Simulation summary

vdW-DF3-opt2 predicts that L12 tantalum trialuminide has a density of states within about 0.2 eV of the Fermi level of 0.558 states/eV per atom and a mean Fermi velocity of 5.641 10⁵ m/s.

MS2 gives intermetallic CaTiPd2 [P4/mmm] a density of states within about 0.2 eV of the Fermi level of 0.712 states/eV per atom.

hybrid DFT (HSE06) gives WSi3C4 [Amm2] ((001)-plane biaxial strain: -4.5%) a density of states within about 0.2 eV of the Fermi level of 0.111 states/eV per atom, an energy relative to the unstrained cell of 58.11 meV/atom and a mean in-plane stress, positive in tension of -19.66 GPa.

OFR2 predicts that intermetallic Pt2AuCu [P4/mmm] has a density of states within about 0.2 eV of the Fermi level of 0.933 states/eV per atom and a mean Fermi velocity of 4.124 10⁵ m/s.

SCAN gives Mo3C2 (molybdenum carbide) [C2/m] a density of states within about 0.2 eV of the Fermi level of 0.522 states/eV per atom.

HSE03 gives intermetallic TiAg3 [P6_3/mmc] ((0001)-plane biaxial strain: +2%) a density of states within about 0.2 eV of the Fermi level of 0.476 states/eV per atom, a spin polarisation near the Fermi level of 20.55 % and a largest spin moment on one atom of 1.547 μB.

HSE03+SOC predicts that intermetallic Ta2V3Ni [R-3m] has a density of states within about 0.2 eV of the Fermi level of 0.952 states/eV per atom.

DFT-PBEsol gives intermetallic Nb5Ga [P2/m] (uniaxially strained by +1.5% along [100]) (remark: doubtful: it relaxed to a cell whose proportions differ from the given one's by over 8%) a density of states within about 0.2 eV of the Fermi level of 0.849 states/eV per atom, an energy relative to the unstrained cell of 1.570 meV/atom and a uniaxial stress, positive in tension of 2.104 GPa.

hybrid DFT (HSE06) gives intermetallic Hf6PtAl2 [P-62m] ((11-20)-plane biaxial strain: -1%) a density of states within about 0.2 eV of the Fermi level of 0.557 states/eV per atom, an energy relative to the unstrained cell of 2.899 meV/atom and a mean in-plane stress, positive in tension of -2.366 GPa.

hybrid DFT (HSE06) gives intermetallic MnCoNiIn [F-43m] a density of states within about 0.2 eV of the Fermi level of 0.392 states/eV per atom, a spin polarisation near the Fermi level of -29.36 %, a shear modulus (Hill average) of 64.81 GPa, a Young's modulus (Hill average) of 162.2 GPa, an elastic constant C11 of 158.8 GPa and an elastic constant C12 of 83.93 GPa.

r2SCAN+D3(BJ) predicts that Pt3TeS2Se3 [Cm] (-1% uniaxial strain along [010]) has a density of states within about 0.2 eV of the Fermi level of 0.077 states/eV per atom, an energy relative to the unstrained cell of 0.776 meV/atom and a uniaxial stress, positive in tension of -1.230 GPa.

MS-B86bl predicts that TiCu2Sb (titanium copper antimonide) [P4/mmm] has a density of states within about 0.2 eV of the Fermi level of 0.433 states/eV per atom and a mean Fermi velocity of 4.735 10⁵ m/s.

DFT-PBEsol predicts that LaAlGe2 (lanthanum aluminum germanide) [P-3m1] has a density of states within about 0.2 eV of the Fermi level of 0.377 states/eV per atom, a shear modulus (Hill average) of 27.94 GPa, a Young's modulus (Hill average) of 74.31 GPa, an elastic constant C11 of 102.8 GPa, an elastic constant C12 of 66.64 GPa and an elastic constant C13 of 49.83 GPa.

r2SCAN+rVV10 predicts that Ca3GaO [Pm-3m] (-1.6% biaxial strain in the (001) plane) has a density of states within about 0.2 eV of the Fermi level of 0.630 states/eV per atom.

r2SCAN+rVV10 gives intermetallic IrCu3Ag2 [P-3m1] a density of states within about 0.2 eV of the Fermi level of 0.511 states/eV per atom.

DFT (r2SCAN) gives Ir4Ga3Ge (iridium gallium germanide) [P4/mmm] (cell parameters taken from Co4Ga3Ge) a density of states within about 0.2 eV of the Fermi level of 0.548 states/eV per atom.

DFT (r2SCAN) predicts that intermetallic MgLuZn [P-62m] (cell parameters taken from MgLaZn) has a density of states within about 0.2 eV of the Fermi level of 0.738 states/eV per atom.

rVV10 gives LiS8 (lithium sulfide) [C2/m] a density of states within about 0.2 eV of the Fermi level of 0.281 states/eV per atom.

DFT (LDA) gives Zr3Te2 [I4/mmm] a density of states within about 0.2 eV of the Fermi level of 0.612 states/eV per atom.

GAM predicts that AuSbSe2 [R-3m] (cell parameters taken from InSbSe2) has a density of states within about 0.2 eV of the Fermi level of 0.294 states/eV per atom and a mean Fermi velocity of 3.673 10⁵ m/s.

DFT-PBEsol gives VW2CN2 [C2] (at 15 GPa) a density of states within about 0.2 eV of the Fermi level of 0.329 states/eV per atom.

DFT-PBEsol predicts that HfTiCu [I4mm] (-1.5% uniaxial strain along [100]) has a density of states within about 0.2 eV of the Fermi level of 0.582 states/eV per atom, a mean Fermi velocity of 3.468 10⁵ m/s, an energy relative to the unstrained cell of 1.610 meV/atom and a uniaxial stress, positive in tension of -2.165 GPa.

hybrid DFT (HSE06) predicts that Mg6SiSn [Amm2] (remark: doubtful: the k-mesh, or the interpolation on it, may be too coarse) has a density of states within about 0.2 eV of the Fermi level of 0.268 states/eV per atom.

WC gives ScZr4TiSi4 [P4/m] a density of states within about 0.2 eV of the Fermi level of 0.986 states/eV per atom.